Computed values

Within HSE06+D3(BJ), an N vacancy with added F near the interface of h-BN on monolayer MoS2 (1.8 Å into the h-BN from interface 1) (remark: one site in one model; shallow levels aren't counted; includes a wider rearrangement of the stack; its depth differs with its charge) is found to have a stable charge q (E<sub>F</sub> at the ML MoS<sub>2</sub> VBM) of 2 e and an equilibrium charge state (E<sub>F</sub> at the 1L-MoS<sub>2</sub> CBM) of 0.00 e.
Within TASK, an O dangling bond backed by one Si near the amorphous SiO<sub>2</sub>/monolayer MoS<sub>2</sub> interface (0.8 Å into the a-SiO<sub>2</sub> from interface 2) (remark: one site in one model; shallow levels aren't counted; includes a wider rearrangement of the stack) is found to have a stable charge q (E<sub>F</sub> at the ML MoS<sub>2</sub> VBM) of 1 e and an equilibrium charge state (E<sub>F</sub> at the 1L-MoS<sub>2</sub> CBM) of -1 e.
Within TASK, an O dangling bond (backed by two Hf) near the interface of amorphous HfO2 on monolayer MoS2 (1.5 Å into the amorphous HfO2 from interface 2) (remark: one site in one model; shallow levels aren't counted) is found to have a stable charge q (E<sub>F</sub> at the ML MoS<sub>2</sub> VBM) of 1 e and an equilibrium charge state (E<sub>F</sub> at the 1L-MoS<sub>2</sub> CBM) of -1 e.